Simulation summary

reaction BC* → B* + C* on Si-terminated tetragonal MoSi2(112) by r2SCAN+rVV10//rev-vdW-DF2 (remark: the same calculation in rev-vdW-DF2 missed its lab check; the saddle has no imaginary mode on a rigid slab; the surface itself rearranges) → activation barrier from the adsorbed reactant 2.13 eV